Calculated properties

- diamond cubic Si in Fd-3m, B on Si's site next to Se on Si's site, charge +1, atom: Se with 1 B at 2.46 Å and 3 Si at 2.50 Å, part of the defect: r2SCAN ΔSCF (remark: such values missed their lab check, which had only other elements; one k-point can split like atoms by about 0.3 eV) initial-state component of the Se 3d XPS chemical shift, referenced to selenium substituting for silicon in the 0 charge state 0.78 eV